InGa2BSb4 [Pm] ((001) plane strained biaxially by +3%, remaining dimensions unchanged) was studied in hybrid DFT (HSE06), where its calculated electronic band gap equals 0.00 eV.

Within DFT (PBEsol), CdGa2Se2Te2 [C2] is found to have a calculated electronic band gap of 1.03 eV.

Within r²SCAN+rVV10, Ti3C [Immm] is found to have a calculated electronic band gap of 0.00 eV.

In experiments on unstrained LiTaO3 (R3c), the band gap is 4.7 eV. Within mBJ, ferroelectric lithium tantalate (under biaxial strain of +1.5% in the (0001) plane) is found to have a calculated electronic band gap of 5.04 eV.

GeSiC [P3m1] (under 12 GPa pressure) was studied in DFT (LDA), where its calculated electronic band gap equals 0.00 eV.

Within DD-r²SCANH, bismuth antimonate [P1] is found to have a calculated electronic band gap of 2.87 eV.

Within hybrid DFT (HSE06), Al3In2As5 [Imm2] is found to have a calculated electronic band gap of 1.71 eV.

InAl4SbAs4 [Imm2] (under biaxial strain of +1.5% in the (001) plane) was studied in hybrid DFT (HSE06), where its calculated electronic band gap equals 1.62 eV.

BaSiSe3 [C2/m] was studied in r²SCANh, where its calculated electronic band gap equals 3.17 eV.

NbFePt2 [P4/mmm] was studied in DFT (PBEsol), where its calculated electronic band gap equals 0.00 eV.

In the lab, unstrained CoFe (phase not stated) shows a band gap of 0 eV (metallic, no gap). B2 CoFe [Pm-3m] (under biaxial strain of -2.4% in the (110) plane) was studied in hybrid DFT (HSE06), where its calculated electronic band gap equals 0.00 eV.

SnPbCl2I2 [P-1] was studied in B1WC, where its calculated electronic band gap equals 3.08 eV.

Within DD-PBE0, GeAsSe [Pnna] (under biaxial strain of -3% in the (001) plane) is found to have a calculated electronic band gap of 2.38 eV.

Hg3Zn2Se2Te3 [Imm2] was studied in hybrid DFT (HSE06), where its calculated electronic band gap equals 0.35 eV.

Within hybrid DFT (HSE06), full-Heusler TaFe2Ga is found to have a calculated electronic band gap of 1.76 eV.

Within HISS, Rb2OsO2F4 [C2/m] (sheared by +0.75% between the [010] and [100] axes) is found to have a calculated electronic band gap of 4.19 eV.

Within rSCAN, CdZnTe2 [Pmn21] is found to have a calculated electronic band gap of 1.32 eV.

Within HLE17, Be4SiGe [R-3m] is found to have a calculated electronic band gap of 0.00 eV.

KRb3F8 [Immm] was studied in DFT (r2SCAN), where its calculated electronic band gap equals 0.00 eV.

KAgC2 [P4/mmm] was studied in r²SCAN+D3(BJ)-ATM, where its calculated electronic band gap equals 2.48 eV.

Cd3S2Se [Imm2] was studied in GW (G₀W₀@HSE06), where its calculated electronic band gap equals 2.19 eV.

Experiment gives LaGaO3 (orthorhombic perovskite, Pnma) a band gap of 4.4 eV. Within r²SCANh, lanthanum gallate [P63/mmc] is found to have a calculated electronic band gap of 4.10 eV.

Within hybrid DFT (HSE06), TaZn [P4/mmm] is found to have a calculated electronic band gap of 0.00 eV.

Within B1WC, ZnPbSSe [P-6m2] is found to have a calculated electronic band gap of 0.78 eV.